Simulation summary

| Formula | Symmetry | System | Functional | Remark | Result |
|---|---|---|---|---|---|
| NbTiN₂ | C2/m, #12 | +1.5% axial strain along [010] at fixed cross-section | PBEsol | - | mean NN distance 2.120 angstrom; minimum first-shell coordination distance d_min of N 2.074 angstrom; longest N bond length in the first coordination shell 2.206 angstrom |
| Ni₂Hf₂GeSi₃ | Pm, #6 | +2% axial strain along [100] at fixed cross-section | PBE | - | mean NN distance 2.448 angstrom; minimum first-shell coordination distance d_min of Si 2.311 angstrom; longest Si bond length in the first coordination shell 2.379 angstrom |
| Ga₃PAsSb | Imm2, #44 | cell parameters taken from In₃PAsSb | PBEsol | - | mean NN distance 2.642 angstrom; average of the 4 shortest interatomic distances from the Ga site 2.671 angstrom |
| SnAuMgLi | F4̄3m, #216 | cell parameters taken from LiMgPdSn | PBEsol | - | mean NN distance 2.783 angstrom; average of the 8 shortest interatomic distances from the Au site 2.783 angstrom |
| δ-hafnium nitride | - | - | PBEsol | doubtful | mean NN distance 2.245 angstrom; average of the 6 shortest interatomic distances from the Hf site 2.245 angstrom |
| VTiHf₂O₈ | P2/m, #10 | +3% [001]/[010] shear strain | PBE | - | mean NN distance 1.978 angstrom; minimum first-shell coordination distance d_min of O 1.908 angstrom; longest O bond length in the first coordination shell 2.118 angstrom |
| hexagonal lanthanum oxide | P3̄m1, #164 | (0001) in-plane biaxial strain of -2.4%, no out-of-plane cell relaxation | PBEsol | - | mean NN distance 2.375 angstrom; minimum first-shell coordination distance d_min of La 2.306 angstrom; longest La bond length in the first coordination shell 2.649 angstrom |
| Al₄GaIn₂As₇ | Imm2, #44 | cell parameters taken from In₂GaAl₄P₇ | PBE | - | mean NN distance 2.411 angstrom; average of the 4 shortest interatomic distances from the As site 2.440 angstrom |